CuAsO2 in P-1, two-dimensional (2D) nanosheet, layer count 1 by r²SCAN+D3(BJ) -> ionization potential 4.53 eV
CaGa2Sn intermetallic in Pnma by DFT (PBEsol) -> mean density of states in a window of roughly ±0.4 eV centred on E_F 0.286 states/eV per atom